| Formula | Space group | Theory | Remark | Mixing enthalpy with respect to C2/m Fe2P2O7 and C2/m Zn2P2O7 [meV per atom] |
|---|---|---|---|---|
| FeZnP2O7 | P1 | SCAN | doubtful: it includes the strain energy of another functional's geometry | -19.65 |